WTiMo2S8 in Imm2, No. 44
functional: r²SCAN+rVV10
D(E) averaged from about 0.4 eV below to about 0.4 eV above EF: 0.251 states/eV per atom

PtAgCu5Al in R3m
functional: MS-B86bl
D(E) averaged from about 0.2 eV below to about 0.2 eV above EF: 0.354 states/eV per atom

Ag2CuAl in P2/m, No. 10, neutral aluminum vacancy defect, 32-atom host supercell
functional: hybrid DFT (HSE06)
D(E) averaged from about 0.4 eV below to about 0.4 eV above EF: 0.238 states/eV per atom

Ti2Ag5 in I4/mmm, No. 139
functional: DFT (r2SCAN)
computed E_gap: 0.00 eV

Ti3PdPt2Ge2Si in Amm2, No. 38
functional: DFT (r2SCAN)
enthalpy of formation: -0.86 eV atom⁻¹

MgScAu2 in P63/mmc, neutral Mg vacancy, 32-atom cell
functional: DFT (r2SCAN)
mean outward relaxation of the nearest neighbours around the defect: -0.051 Å
largest displacement of a host atom: 0.060 Å

TaPd6Cu5 in Cmmm, No. 65, (010) surface, slab thickness = 17.6 Å
functional: r²SCAN+SOC
computed E_gap: 0.00 eV

Ag2MnAlS4 in I-4, neutral Ag vacancy (site 2 of 2), 32-atom cell, from the pure elements
functional: r²SCAN+rVV10
defect formation energy: 1.28 eV

PdNb2S4Se2 in C2/m, No. 12, gallium dopant on a palladium site, site fraction 1/5
functional: PET-OMat-S (machine-learned potential)
remark: doubtful: it includes the strain energy of another functional's geometry
substitution energy E_sub: 0.49 eV

Na3Sr2CaSb2Bi in Amm2, No. 38, (010) surface, slab thickness = 13.9 Å
functional: hybrid DFT (HSE06)
computed E_gap: 0.80 eV

YRh2NiB in P2/m, Ag substituting for Ni, 1 in 6
functional: hybrid DFT (HSE06)
D(E) averaged from about 0.4 eV below to about 0.4 eV above EF: 0.228 states/eV per atom

copper(II) aluminate in Fd-3m, No. 227, iron dopant on a copper site, site fraction 1/4
functional: HISS
D(E) averaged from about 0.4 eV below to about 0.4 eV above EF: 0.008 states/eV per atom
net μ_spin per cell: 7 Bohr magnetons
maximum spin magnetic moment on a single atom: 4.062 Bohr magnetons